Crystal & Space group & Functional & Volume [Å³/atom] \\
\hline
Sc4SiSe3 & I4/mmm & r2SCAN & 20.4 \\